| compound | space group | case | theory | longitudinal elastic constant cl (input to AMSET) [GPa] |
|---|---|---|---|---|
| MgS2 | Pa-3 | temperature: 300, carriers: holes, doping: 19 | strained cells' stresses (r2SCAN+rVV10) | 127 |
| copper zinc aluminum sulfide (CuZn2AlS4) | No. 121 | temperature: 300, bands: hse06, carriers: holes, doping: 19 | strained cells' stresses (r2SCAN) | 132 |
| Tl3SCl | No. 12 | - | strained cells' stresses (r2SCAN+rVV10) | 32 |
| CdZnGeS4 | I-4 | - | strained cells' stresses (r2SCAN) | 75 |
| Ge2AsP3 | Pnma | temperature: 300, bands: hse06, carriers: holes, doping: 19 | strained cells' stresses (r2SCAN) | 45 |
| Li2HgSnTe4 | I-4 | temperature: 300, carriers: electrons, doping: 19 | strained cells' stresses (r2SCAN+rVV10) | 41 |
| sulvanite-type copper vanadium telluride | No. 215 | temperature: 300, bands: hse06, carriers: electrons, doping: 19 | strained cells' stresses (r2SCAN) | 61 |
| Ag3TaTe4 | P-43m | temperature: 300, bands: hse06, carriers: electrons, doping: 19 | strained cells' stresses (r2SCAN) | 33 |